[hybrid DFT (HSE06)] lanthanum tin lead oxide (La4SnPbO10) [P2/m, #10], +4.5% uniaxial strain along [010]: calculated energy band gap = 2.5 eV
[hybrid DFT (HSE06)] BiSb3Se6 [C2/c]: calculated energy band gap = 0.0 eV
[mBEEF] Pb2In2S3Po2 [P-3m1, #164]: calculated energy band gap = 0.0 eV
[hybrid DFT (HSE06)] Ta4Pt5Pd [P4/mmm]: calculated energy band gap = 0.0 eV
[mBJ] AlAs [Pa-3], on the lattice of GaAs: calculated energy band gap = 1.0 eV; vs observed: unstrained AlAs (F-43m): band gap 2.17 eV (300 K, indirect)
[WC] Al7Sb5As2 [R3m, #160], +1% biaxial strain in the (0001) plane: calculated energy band gap = 0.5 eV
[HSEsol+SOC] La4Au3Zn [Pmm2]: calculated energy band gap = 0.0 eV
[DD-PBE0] 2H-GaS: calculated energy band gap = 2.7 eV; vs observed: band gap 2.5 eV
[M06-HF] PF3 [Ama2, #40]: calculated energy band gap = 13.1 eV
[GW (G0W0 from r2SCAN)] Ag2TiCl6 [R-3], on the lattice of Ag2ZrCl6: calculated energy band gap = 3.1 eV
[HSE03] Ba3Mg3In2Ga intermetallic [P-62m, #189], +1% biaxial strain in the (11-20) plane: calculated energy band gap = 0.0 eV
[MS1] Pb3SnSe2Te2 [P4/mmm, #123], +1.5% uniaxial strain along [110], other dimensions held: calculated energy band gap = 0.0 eV
[HSEsol] LaYBi2 intermetallic [P4/mmm, #123]: calculated energy band gap = 0.0 eV
[DFT (r2SCAN)] barium bismuth oxide (Ba4BiO6) [R-3c, #167], +2.4% biaxial strain in the (10-10) plane: calculated energy band gap = 0.0 eV
[HSE12s] CSe2 [P42/mnm, #136]: calculated energy band gap = 3.0 eV
[HISS] MnB2GeO6 [R-3, #148], spins alternating (10-11) planes: calculated energy band gap = 6.4 eV
[B1WC] AuInGeS4 [I-4, #82]: calculated energy band gap = 2.1 eV
[MS1] Ca5MgTe5S [Cm], -0.75% biaxial strain in the (100) plane: calculated energy band gap = 2.0 eV
[HSE06+D3(BJ)] TiSOCl6 [P-1, #2]: calculated energy band gap = 3.7 eV
[hybrid DFT (HSE06)] Li3ScBi2 intermetallic [P-3m1, #164], on the lattice of Li3YBi2: calculated energy band gap = 0.0 eV
[DD-PBE0] Ba3SrSn2O8 [Amm2]: calculated energy band gap = 5.0 eV
[DFT (r2SCAN)] Mn2IrCo2PdAl2 [P4mm]: calculated energy band gap = 0.0 eV
[DD-r2SCANH] C6H6N2O5 [P21/c, #14], at 1 GPa: calculated energy band gap = 6.2 eV
[rVV10] RuF2Br2 [Cmmm, #65] (remark: not the ground state): calculated energy band gap = 0.2 eV